Calculated properties

crystal, symmetry, case, method, remark, energy per atom referenced to the R3m atomic arrangement [meV atom⁻¹]
TaSSe, #10, -, MACE-MPA-0 (machine-learned potential), doubtful: it includes the strain energy of another functional's geometry, 4.788
LiGaSe2 (LGSe), #115, "Pm ordered phase, 67% dissimilar pairs", HSE, doubtful: it includes the strain energy of another functional's geometry, -95.10
Y3Sc4N7, #166, "R-3m ordered phase, 29% dissimilar pairs", PET-MAD-S 1.6 (machine-learned potential), -, 0.032
Cd3ZnS3Se, #46, -, DFT-LDA, doubtful: it includes the strain energy of another functional's geometry, 1.079